With r²SCAN+rVV10, we obtain for the IrAl(110)/w-ZnO(0001)/IrAl(110) heterostructure under short-circuit boundary conditions (8 cation planes thick, CsCl-type IrAl strained to fit the film, abrupt single-domain model, at the interface that the polarization points toward) (remark: not checked against measurements; the electrode is strained by up to 6.5%; an electrode reconstructed) an areal density of contacts from the film's O to the electrode's Al of 2.2 per nm², a shortest length of contacts from the film's O to the electrode's Al of 1.95 Å, a mean length of contacts from the film's O to the electrode's Al of 1.95 Å, an areal density of contacts from the film's Zn to the electrode's Ir of 11.1 per nm², a shortest length of contacts from the film's Zn to the electrode's Ir of 2.53 Å and a mean length of contacts from the film's Zn to the electrode's Ir of 2.70 Å.